When SrCaSn (Pnma) is calculated with derived from HSE06, and from the study of doping limits (r2SCAN+rVV10, against HSE06's band edges), the energy difference between the n-type and p-type doping limits is 2.10 eV.
When Li2CaO2 (P-3m1) is calculated with DFT-r2SCAN, the formation energy is -2.45 eV per atom.
We ran DFT-r2SCAN on Ti2CN (R-3m) and found that its formation energy is -1.49 eV per atom.
When a (010)-oriented surface of Nb2Ni7 (C2/m) (no spin) is calculated with DFT-r2SCAN, the surface energy is 2.63 J m⁻².
We ran DFT-r2SCAN on the (11-24) surface of CaCuSb (P63/mmc) and found that its IP is 3.87 eV.
We ran DFT-r2SCAN on the (010) surface of Nb5Cu (Cmmm) and found that its surface energy is 2.15 J m⁻².
When Al8Te12S3 (C2/c) is calculated with the study of doping limits (r2SCAN+rVV10, against HSE06's band edges), the n-type pinning energy below the CBM is 0.29 eV and the Fermi-level limit for hole doping, measured upward from the top of the valence band is -0.11 eV.
When Mo3Te4 (R-3) is calculated with r2SCAN, with faces that a learned potential relaxed and DFT didn't, the nanoparticle formation energy ΔEf at a size of 5 nm, using slab models relaxed only with a machine-learned interatomic potential is -0.188 eV per atom.